First-principles data

formula	symmetry	case	functional	remark	result	experimental value
orthorhombic GaIn3Sb2As2	No. 25	-	PBEsol	-	a 4.392 angstrom; unit cell dimension b 8.751 angstrom; cell parameter along the c axis 6.210 angstrom; density 5.619 g cm⁻³; mean nearest-neighbour (NN) spacing 2.617 angstrom; mean interatomic distance between arsenic and its 4 nearest neighbouring atoms 2.627 angstrom	-
trigonal HfSnS4	No. 164	-	r²SCAN+rVV10	-	theoretical largest spacing between adjacent energy levels near the Fermi level 1.204 eV; theoretical occupied-unoccupied gap 1.204 eV	-
trigonal PtNiCuAl2	No. 156	(11-20) facet, 4.1 Å film	SevenNet-0 (machine-learned potential)	-	surface energy σ 1.4 J m-2	-
tetragonal SnCSi14	No. 111	neutral Si vacancy defect (site 2 of 5), 32-atom cell, from the pure elements	LDA	doubtful: it includes the strain energy of another functional's geometry	formation energy 2.8 eV	-
tetragonal MnFeAl2	No. 123	(110) facet, 6.1 Å film	PBEsol	-	mean nearest-neighbour (NN) spacing 2.472 angstrom; separation of the film's two opposite outermost atomic planes 4.344 angstrom; min. internuclear distance 2.431 angstrom	-
Ge	-	(001) facet, 5.8 Å film, hydrogen-capped	PBE	-	EA 3.4 eV	-
orthorhombic ZrP2	No. 62	-	PBE	-	average DOS within approximately ±0.4 eV of the Fermi level 0.180 states/eV per atom	-
rhombohedral ZrBr	No. 166	-	PBE	doubtful	average DOS within approximately ±0.2 eV of the Fermi level 0.199 states/eV per atom	-
ReMoW2S8	-	neutral W vacancy defect in a sheet, 36-atom cell	PBEsol	-	average DOS within approximately ±0.4 eV of the Fermi level 0.233 states/eV per atom	-
Rb2SbCl6	Fm-3m	neutral O interstitial, 36-atom cell, from the pure elements	MACE-MPA-0 (machine-learned potential)	-	formation energy -0.2 eV	-
TeO2	-	(001) film, about 9 Å thick	HSE06@PBE	-	IP 6.2 eV	-
tetragonal SnF2	No. 92	(001) facet, 6.3 Å film	SevenNet-0 (machine-learned potential)	-	surface energy σ 0.3 J m-2	-
rhombohedral Bi2Te3	No. 166	2D sheet, 1 layer	r²SCAN+rVV10	-	IP 5.6 eV	Bi2Te3 (R-3m): ionisation energy 5.3 eV (photoemission threshold)
trigonal ordered MoS0.5Se1.5	No. 156	neutral S-on-Mo antisite defect (next to 3 S and 3 Se), 24-atom cell	LDA	doubtful: the moment doesn't fit the electron count, so bands are partly filled on this k-mesh	theoretical largest spacing between adjacent energy levels near the Fermi level 0.396 eV; theoretical occupied-unoccupied gap 0.000 eV	-
monoclinic Li2SiGeO5	No. 9	-	SevenNet-0+D3(BJ) (machine-learned potential)	-	aggregate shear-wave velocity VS 3.544 km/s; Debye temperature from elastic wave velocities 513.1 K	-
orthorhombic YSc2InN4	No. 25	-	PET-OMat-S (machine-learned potential)	-	mean atomic volume 13 Å³ per atom	-